Computed values

Ba2AlAu [Amm2] by mBEEF → computed bandgap 0.00 eV
ordered AlAs0.25Sb0.75 [I-42m] by r²SCAN → electron effective mass 0.24 m0
Cd2Hg3S3Se2 [Imm2], +2.4% biaxial strain in the (001) plane, other dimensions held by PET-OMat-S (machine-learned potential) (remark: without LO-TO splitting) → ω_max(Γ) 227 cm⁻¹
Ca2Zn2SiAl [P-6m2] by WC (remark: doubtful: it includes the strain energy of another functional's geometry) → E_f -0.33 eV atom⁻¹
Ba2SiO4 [P21/m] by HSE → E_f -3.04 eV atom⁻¹ [measured: Ba2SiO4 (Pnma): formation enthalpy -544.8 kcal/mol]
Ru3Nb2Y [P4/mmm] by PET-OMat-S (machine-learned potential) → lowest optical phonon frequency at Γ (imaginary shown as negative) 69.64 cm⁻¹
In2Al3As3P2 [Imm2], at 6 GPa by GGA-PBEsol → lowest optical phonon frequency at Γ (imaginary shown as negative) 43.70 cm⁻¹
Cu2ZnSrAs2 [P-3m1] by r2SCAN+SOC → electronic density of states near the Fermi level (within about 0.2 eV) 0.088 states/eV per atom
ordered BiAl0.5Ga0.5O3 [Cm] by GGA-PBEsol → electron effective mass 0.35 m0
InZrLiCa [F-43m] by optB88-vdW (remark: without LO-TO splitting) → ω_max(Γ) 287 cm⁻¹
Fe4W [I4/mmm] by HSE → magnetization M 2.08 μB per atom
CrLi2OBr5 [Cm] by HSE → Br-site bond distance averaged over the first neighbor shell 2.579 Å
Cs2P2SO5 [Imm2], +1% biaxial strain parallel to (001) by LDA → E_strained − E_unstrained 0.584 meV per atom, ⟨σ∥⟩ (tension positive) 0.426 GPa
TiRhPt [Imm2] by r²SCAN → electronic density of states near the Fermi level (within about 0.2 eV) 0.952 states/eV per atom, ⟨vF⟩ 2.819 10⁵ m/s, ħω_p (directional average) 4.531 eV, ρ0λ averaged over transport directions 10.59 10⁻¹⁶ Ω m²
ZnHf [P4/nmm] by SOGGA → lowest optical phonon frequency at Γ (imaginary shown as negative) 100.7 cm⁻¹
CdHg3S3Te [Pmn21] by HSE (remark: doubtful: it includes the strain energy of another functional's geometry) → E_mix (ref. Hg4S3Te and Cd4S3Te, both Pmn21) 1.013 meV per atom
PtMo2W [P4/mmm] by PET-OMAD-S (machine-learned potential) → K0 306 GPa
SnInO3 [P-31m] by rVV10 → lowest optical phonon frequency at Γ (imaginary shown as negative) 90.54 cm⁻¹
Zn4CdMgO6 [Pmm2] by GGA-PBEsol (remark: without LO-TO splitting) → ω_max(Γ) 589 cm⁻¹
Ag2Cu3Ni [P-3m1], ε = +2% along [0001], all other strain components zero by PET-OMAD-S (machine-learned potential) → E_strained − E_unstrained 3.595 meV per atom, uniaxial stress (tension positive) 4.298 GPa
SnTa5 [Cmmm] by GGA-PBEsol → longitudinal sound velocity vl (polycrystalline) 4.267 km s⁻¹, polycrystalline transverse sound velocity 2.071 km s⁻¹, ΘD (elastic) 263.9 K
ScBaGeF [P4/nmm], -1% biaxial strain parallel to (110) by r²SCAN → lattice parameter a 4.661 Å, unit cell dimension c 9.207 Å, crystallographic density Dx 4.550 g/cm3, average nearest-neighbor distance 2.695 Å, shortest F–X distance (X in the first shell) 2.676 Å, largest F–ligand distance in the first coordination shell 2.676 Å
CaGaPO [P3m1] by HSE → computed bandgap 2.65 eV
AgNiIrBa [R3m] by HSE → electronic density of states near the Fermi level (within about 0.2 eV) 0.313 states/eV per atom, ⟨vF⟩ 4.965 10⁵ m/s